formula; system; functional; remark; stable charge state at the a-InGaZnO4 VBM [e]; stable charge state with the Fermi level at the conduction band minimum of a-InGaZnO4 [e]
an O vacancy with added N near the interface of amorphous SiO2 on amorphous InGaZnO4 (model 2); 0.5 Å into the amorphous InGaZnO4 from interface 1; HISS; "one site in one model; shallow levels aren't counted; includes a wider rearrangement of the stack; a charge that is stable in HSE06 wasn't tried in r2SCAN"; 3; -1
interstitial O near the interface of amorphous Al2O3 on amorphous InGaZnO4; 2.3 Å into the amorphous InGaZnO4 from interface 1, bonded to 2 O at charge +2, bonded to 2 Ga + 1 Zn at charge -2; HSE06; "one site in one model; shallow levels aren't counted; includes a wider rearrangement of the stack; the defect moves or rebonds away from this site"; 2; -2